Simulation summary

formula  symmetry  case  functional  remark  result
interstitial O in amorphous In-Ga-Zn oxide (In:Ga:Zn = 1:2:1)  -  at a site where it rests at charge 0 as a peroxide ion, with O bonded to In at 2.11 Å, In at 2.21 Å, and O bonded to Zn at 2.03 Å, Zn at 2.21 Å, In at 2.25 Å  HSE06  a learned potential made the glass; not checked against measurements, and a related check on crystals missed; the RPA puts such levels lower in energy; one site in one model  charge-state transition level (0/−2) under the CBM 0.77 eV
α-Al2O3  R-3c  C on Al's site next to Si on Al's site, charge 0, atom: Al with 6 O at 1.86 to 2.19 Å and 1 C at 2.10 Å, 2.1 Å from the defect  PBEsol ΔSCF on r²SCAN geometries  such values missed their lab check, which had only other elements  binding-energy shift of the Al 2p photoemission peak from its position in the defect-free material -0.19 eV
a bilayer of ZrSSe (Se-Zr-S from the bottom) on HfSe2 in AbC BaC stacking  -  sites lettered from the bottom, anions in capitals, strained to a common lattice  rev-vdW-DF2  not checked against measurements  valence band edge referenced to the upper vacuum level -5.714 eV; conduction-band minimum (CBM) measured from the upper-surface vacuum level -5.332 eV
bare Cu(111)  -  reaction SiCl4 → SiCl3* + Cl* (dissociative adsorption), 0.88 nm² cell  RPBE//r²SCAN+rVV10  r2SCAN+rVV10 missed its lab check on barriers  activation energy from the adsorbed state 1.37 eV; ΔE‡ measured from the infinitely separated reactants 1.72 eV; reverse activation barrier E_a(rev) 1.40 eV; overall reaction barrier, maximum energy rise from any state to a subsequent state 1.72 eV
HCOOH(a) → CHOH(a) + O(a) on Ru(0001) precovered with 1.3 1,5-COD/nm²  -  1.59 nm² cell, cod: 1,5-cyclooctadiene  optB88-vdW//rev-vdW-DF2  the same calculation in rev-vdW-DF2 missed its lab check on clean surfaces' barriers; any barrier to entering the layer is left out  energy of the activated complex relative to the reactant in the gas phase -0.06 eV
monoclinic hafnium dioxide  P2₁/c, monoclinic  La_{Hf}-C_{O} pair, charge -1, on the O site with 4 Hf at 2.14 to 2.25 Å, atom: Hf with 6 O at 2.02 to 2.38 Å and 1 C at 2.09 Å, 2.1 Å from the defect  r²SCAN ΔSCF  such values missed their lab check, which had only other elements; the frozen core may make Hf's shifts 10 to 20% too large  binding-energy shift of the Hf 4f photoemission peak from its position in the defect-free material -1.18 eV; Hf 4f initial-state CLS vs. defect-free bulk -0.94 eV; core-hole screening component of the hafnium 4f XPS chemical shift vs. the defect-free crystal -0.24 eV
the reaction SiHC(CH3)(NCH3)2* → SiC(CH3)(NCH3)2* + H* on Co(0001)  -  -  RPBE//rev-vdW-DF2  not checked against measurements  surface reaction energy ΔE, each adsorbate in its own cell -0.78 eV
amorphous multicomponent oxide with In, Ga and Zn cations in a mole ratio of 1:1:4  -  In atom (neighbours O at 2.10, 2.14, 2.15, 2.16 and 2.36 Å; nearest metal In at 3.23 Å; 3.93 Å from the defect) at an O vacancy with one H 3.6 Å away (charge 0; as H on metal; the missing O was bonded to 2 In and 2 Zn; the metals nearest to the vacant site are In at 1.9 Å, In at 2.2 Å, Zn at 2.3 Å, Zn at 2.5 Å and In at 3.5 Å)  LAK on r²SCAN geometries  not checked against measurements; a learned potential made the glass; it may ionize in a larger cell; the isotropic part lacks core polarization; this form is never the stable one in HSE06  ¹¹⁵In isotropic hyperfine coupling constant 42.3 MHz; smallest-magnitude principal value of the ¹¹⁵In hyperfine tensor 41.0 MHz; ¹¹⁵In hyperfine interaction along the principal axis of second-strongest coupling 41.2 MHz; ¹¹⁵In A-tensor principal value (largest by absolute value) 44.7 MHz
molybdenum  Im3̄m, cubic  interstitial-interstitial B–C complex, 108-site supercell, B–C distance 2.87 Å, 2 shared host neighbors, B coordinated by 6 Mo and C by 6 Mo  r2SCAN  not checked against measurements; the interaction reaches far, so further shells and periodic images may matter  E_b (positive if bound) 0.405 eV
gas-phase reaction [GaH2Me]2 → 2 GaH2Me  -  -  PBE0-D3(BJ)  not checked against measurements  molar reaction entropy Δ_rS_m at 298 K and 1 bar 174 J/(mol K)
monoclinic zirconium oxide  -  C_{O}-C_{O} pair, charge -1, spin 1/2, on the O site with 4 Zr at a mean 2.21 Å and the O site with 3 Zr at a mean 2.09 Å, about C1 symmetry, nucleus: Zr with 6 O at 2.11 to 2.21 Å and 1 C at 2.41 Å, 2.95 Å from the atom with the most spin  PBEsol on HSE06 geometries  not checked against measurements; this charge is never the stable one  quadrupolar coupling constant of ⁹¹Zr -21.0 MHz
diffusion of the substitutional Sn–Al-vacancy pair along the Σ3 (112)[11̄0] STGB of CsCl-type IrAl  -  -  PBEsol  not checked against measurements  E_m along [11̄0] 2.96 eV; E_m along [111̄] 3.51 eV; excess migration barrier over bulk for the easiest direction 0.50 eV; migration barrier in the easiest direction minus the bulk's, plus the segregation energy -0.42 eV